Simulation summary

We ran DFT-PBE on wurtzite boron phosphide (uniaxially strained by -1.5% along [11-20]) and found that its energy relative to the unstrained cell is 3.408 meV/atom and its uniaxial stress, positive in tension is -6.154 GPa.

We ran DFT-PBE on PbFCl-type CaFCl (ε_biax = +2.4% in the (100) plane) and found that its energy relative to the unstrained cell is 4.769 meV/atom and its mean in-plane stress, positive in tension is 1.754 GPa.

We ran DFT-r2SCAN on CdZnSSe (P3m1) (+3% biaxial strain in the (11-20) plane, other dimensions held) (remark: doubtful) and found that its energy relative to the unstrained cell is 17.60 meV/atom.

We ran PET-OMAD-S (machine-learned potential) on PbSc2B2O7 (R32) (-2% uniaxial strain along [0001]) and found that its energy relative to the unstrained cell is 1.147 meV/atom and its uniaxial stress, positive in tension is -1.124 GPa.